Computed values

SrPdAu₄In (I4̄m2, tetragonal) was studied in r2SCAN meta-GGA, where its mean Bader effective charge QB of Sr equals 1.47 e, its mean Bader effective charge QB of Pd equals -0.19 e, its mean Bader effective charge QB of Au equals -0.52 e and its mean Bader effective charge QB of In equals 0.79 e. Ce₃FeAlS₇ (P6₃, hexagonal) was studied in r2SCAN meta-GGA, where its Vzz(Fe) equals 14.4 ×10²¹ V/m², its asymmetry parameter of the electric field gradient at Fe equals 0.18, its Vzz(Al) equals -0.31 ×10²¹ V/m², its asymmetry parameter of the electric field gradient at Al equals 0.15, its Al NQCC (absolute value) equals 1.09 MHz and its highest NQR transition frequency for Al equals 0.324 MHz. Ti5C4N (R-3m) was studied in r2SCAN meta-GGA, where its imaginary part of the interband dielectric function at 0.5 eV equals 31, its imaginary part of the interband dielectric function at 0.75 eV equals 19, its imaginary part of the interband dielectric function at 1 eV equals 14, its imaginary part of the interband dielectric function at 1.25 eV equals 10, its imaginary part of the interband dielectric function at 1.5 eV equals 11 and its imaginary part of the interband dielectric function at 2 eV equals 17. Within r2SCAN meta-GGA, Tm₂Al₃Si₂ (C2/m, monoclinic) is found to have a Vzz(Si) of 1.95 ×10²¹ V/m² and an asymmetry parameter of the electric field gradient at Si of 0.58.